DFT results

1. Al20Mg2Na4O33F2 (R-3m): HSE06 calculated energy gap 5.21 eV
2. Li2SrBr4 (Cmc21): r2SCAN magnetic moment 0.00 μB/atom
3. Zr2Ge2PS (P4/nmm): r2SCAN bulk elastic modulus 127 GPa
4. MoYN2 (Pnma): r2SCAN V/N 12.0 Å³ per atom
5. Mn2FeRh4Sb (Pmmn): r2SCAN bulk elastic modulus 190 GPa
6. Pt2FeIn (P4/mmm): r2SCAN E_f -0.36 eV atom⁻¹
7. La4GeS2 (Cmcm), (130)-oriented surface: r2SCAN surface energy σ 0.74 J/m²
8. NaCl-type stannous telluride, start: HSE06: GW (G₀W₀@HSE06) calculated energy gap 0.22 eV; vs experiment: band gap 0.18 eV